{"formula": "Zr3B4", "sg": "Immm", "case": "neutral point defect C(i), 35-atom supercell", "xc": "r2SCAN+rVV10", "D(E) averaged from about 0.4 eV below to about 0.4 eV above EF [states/eV per atom]": 0.312}
{"formula": "BaIrRh2In4", "sg": "C2/m", "xc": "hybrid DFT (HSE06)", "D(E) averaged from about 0.4 eV below to about 0.4 eV above EF [states/eV per atom]": 0.423}